{"compound": "Al3Ir", "space_group": "P63/mmc, hexagonal", "system": "unsupported 1.49-nm-thick nanosheet with (11-20) faces, made, conduction along [1-100] at 300 K, 7 atomic planes thick", "method": "r2SCAN meta-GGA", "remark": "not checked against measurements", "ballistic-limit G/W (chemical potential shift Δμ = -0.2 eV) [G₀/nm]": 6.06, "ballistic-limit G/W (chemical potential shift Δμ = -0.1 eV) [G₀/nm]": 6.39, "ballistic-limit G/W (chemical potential shift Δμ = +0.1 eV) [G₀/nm]": 6.90, "ballistic-limit G/W (chemical potential shift Δμ = +0.2 eV) [G₀/nm]": 6.05}
{"compound": "hafnium mononitride (HfN)", "space_group": "Fm-3m, cubic", "system": "unsupported 1.35-nm-thick nanosheet with (100) faces, made, conduction along [001] at 300 K, 6 atomic planes thick", "method": "PBEsol + non-self-consistent spin-orbit coupling on rescaled r²SCAN geometries", "remark": "not checked against measurements", "ballistic-limit G/W (chemical potential shift Δμ = -0.2 eV) [G₀/nm]": 14.8, "ballistic-limit G/W (chemical potential shift Δμ = -0.1 eV) [G₀/nm]": 14.5, "ballistic-limit G/W (chemical potential shift Δμ = +0.1 eV) [G₀/nm]": 14.5, "ballistic-limit G/W (chemical potential shift Δμ = +0.2 eV) [G₀/nm]": 14.8}
{"compound": "dimolybdenum nitride (Mo2N)", "space_group": "I41/amd, tetragonal", "system": "unsupported 1.12-nm-thick nanosheet with (101) faces, made, atomic layers: 18, termination: Mo on Mo/N (both surfaces), as-cut outer layer spacing: 0.94 Å, temperature: 300 K, current direction: [1-1-1]", "method": "PBEsol on rescaled r²SCAN geometries", "remark": "not checked against measurements", "ballistic-limit G/W (chemical potential shift Δμ = -0.2 eV) [G₀/nm]": 5.32, "ballistic-limit G/W (chemical potential shift Δμ = -0.1 eV) [G₀/nm]": 5.00, "ballistic-limit G/W (chemical potential shift Δμ = +0.1 eV) [G₀/nm]": 6.41, "ballistic-limit G/W (chemical potential shift Δμ = +0.2 eV) [G₀/nm]": 7.56}
{"compound": "tantalum monocarbide (TaC)", "space_group": "Fm-3m, cubic", "system": "unsupported 0.64-nm-thick nanosheet with (111) faces, made, 5-atomic-layer slab, Ta termination on both surfaces, 300 K, current ∥ [1-21]", "method": "r2SCAN meta-GGA", "remark": "not checked against measurements", "ballistic-limit G/W (chemical potential shift Δμ = -0.2 eV) [G₀/nm]": 8.22, "ballistic-limit G/W (chemical potential shift Δμ = -0.1 eV) [G₀/nm]": 7.16, "ballistic-limit G/W (chemical potential shift Δμ = +0.1 eV) [G₀/nm]": 6.23, "ballistic-limit G/W (chemical potential shift Δμ = +0.2 eV) [G₀/nm]": 5.94}
{"compound": "HfSi2", "space_group": "Cmcm", "system": "free-standing 0.97 nm thick (010) film, 6 atomic layers, both faces Si-terminated and cut 2.10 Å above the next Hf layer, 300 K, current along [100]", "method": "PBEsol + non-self-consistent spin-orbit coupling on rescaled r²SCAN geometries", "remark": "not checked against measurements", "ballistic-limit G/W (chemical potential shift Δμ = -0.2 eV) [G₀/nm]": 10.8, "ballistic-limit G/W (chemical potential shift Δμ = -0.1 eV) [G₀/nm]": 10.8, "ballistic-limit G/W (chemical potential shift Δμ = +0.1 eV) [G₀/nm]": 9.76, "ballistic-limit G/W (chemical potential shift Δμ = +0.2 eV) [G₀/nm]": 8.26}
{"compound": "PtAl2", "space_group": "Fm-3m", "system": "free-standing 0.21 nm thick (110) film, 1 atomic layer, 300 K, current along [1-10]", "method": "RPBE on rescaled r²SCAN geometries", "remark": "not checked against measurements", "conductance per unit width in the ballistic limit [G₀/nm]": 3.27, "ballistic conductance normalised to cross-sectional area [×10¹⁵ S/m²]": 1.20, "per-area ballistic conductance ratio (G/A)/(G/A)_bulk": 1.39, "ratio of electrical conductivity to that of the bulk for a common constant relaxation time": 1.28}
{"compound": "PtAl", "space_group": "P213, cubic", "system": "unsupported 1.22-nm-thick nanosheet with (100) faces, made, 10 at. layers, each face Al/Pt-term. and cut 0.92 Å above next Al/Pt layer, ordered F(ads) on top face, 4.2 at./nm², T = 300 K, I ∥ lower-conductance in-plane <100>", "method": "PBEsol + non-self-consistent spin-orbit coupling on rescaled r²SCAN geometries", "remark": "not checked against measurements", "ballistic-limit G/W (chemical potential shift Δμ = -0.2 eV) [G₀/nm]": 5.02, "ballistic-limit G/W (chemical potential shift Δμ = -0.1 eV) [G₀/nm]": 3.79, "ballistic-limit G/W (chemical potential shift Δμ = +0.1 eV) [G₀/nm]": 4.19, "ballistic-limit G/W (chemical potential shift Δμ = +0.2 eV) [G₀/nm]": 4.15}
{"compound": "CoSi", "space_group": "P213", "system": "free-standing 0.76 nm thick (111) film, 12 atomic layers, unlike faces with the top one Co-terminated and cut 0.71 Å above the next Si layer, with 3 Cl atoms/nm² adsorbed in an ordered layer on the top face, 300 K, current along [1-21]", "method": "RPBE on rescaled r²SCAN geometries", "remark": "not checked against measurements; functionals differ widely on its moments", "ballistic-limit G/W (chemical potential shift Δμ = -0.2 eV) [G₀/nm]": 1.91, "ballistic-limit G/W (chemical potential shift Δμ = -0.1 eV) [G₀/nm]": 2.06, "ballistic-limit G/W (chemical potential shift Δμ = +0.1 eV) [G₀/nm]": 3.13, "ballistic-limit G/W (chemical potential shift Δμ = +0.2 eV) [G₀/nm]": 2.03}
{"compound": "OsAl", "space_group": "Pm-3m, cubic", "system": "unsupported 0.21-nm-thick nanosheet with (110) faces, made, 1 monolayer, 300 K, transport along [001]", "method": "PBEsol on rescaled r²SCAN geometries", "remark": "not checked against measurements; the relaxation wasn't fully converged", "ballistic-limit G/W (chemical potential shift Δμ = -0.2 eV) [G₀/nm]": 4.95, "ballistic-limit G/W (chemical potential shift Δμ = -0.1 eV) [G₀/nm]": 4.69, "ballistic-limit G/W (chemical potential shift Δμ = +0.1 eV) [G₀/nm]": 4.81, "ballistic-limit G/W (chemical potential shift Δμ = +0.2 eV) [G₀/nm]": 4.79}